| formula | case | method | remark | initial-state ΔBE(Ga 2p) vs. defect-free crystal (single atom at r = 2.3 Å from defect center) [eV] | initial-state ΔBE(Ga 2p) vs. defect-free crystal (single atom at r = 2.4 Å from defect center) [eV] | initial-state ΔBE(Ga 2p) vs. defect-free crystal (single atom at r = 2.6 Å from defect center) [eV] |
|---|---|---|---|---|---|---|
| beta-Ga₂O₃ | pair made of a Ti-for-Ga substitution and a C-for-O substitution, defect charge -1, 4-fold O site (O–Ga 1.87–2.07 Å) and 6-fold Ga site (Ga–O 1.94–2.07 Å) | DFT-r2SCAN | such values missed their lab check, which had only other elements | -0.59 | -0.62 | -0.90 |